According to HSE, the complex formed by a substitutional Sc impurity at the Ga site and F at an interstitial site (Sc(Ga)–F(i)) in wurtzite gallium mononitride (charge 0, spin 1/2, about Cs symmetry, nucleus: Sc with 1 F at 1.94 Å and 4 N at 2.04 to 2.46 Å, part of the defect, 3.12 Å from the atom with the most spin) (remark: transition-metal guests' couplings missed their lab check; this charge is never the stable one) has a weakest principal component of the scandium-45 hyperfine interaction of -6.49 MHz, an intermediate-magnitude principal value of the ⁴⁵Sc hyperfine tensor of -8.35 MHz, a ⁴⁵Sc A-tensor principal component of largest magnitude of -8.77 MHz and a core-polarization contribution to the ⁴⁵Sc isotropic hyperfine coupling constant of 0.30 MHz.
At the HSE level, the complex formed by a substitutional Sc impurity at the Hf site and Cu at an interstitial site (Sc(Hf)–Cu(i)) in monoclinic hafnium dioxide [P2_1/c, No. 14] (charge -1, spin 1/2, about C1 symmetry, nucleus: Sc with 7 O at 2.11 to 2.31 Å and 1 Cu at 2.58 Å, part of the defect, 2.58 Å from the atom with the most spin) (remark: transition-metal guests' couplings missed their lab check; this charge is never the stable one) shows a weakest principal component of the scandium-45 hyperfine interaction of -1.29 MHz, an intermediate-magnitude principal value of the ⁴⁵Sc hyperfine tensor of -2.28 MHz, a ⁴⁵Sc A-tensor principal component of largest magnitude of -2.56 MHz and a core-polarization contribution to the ⁴⁵Sc isotropic hyperfine coupling constant of -0.87 MHz.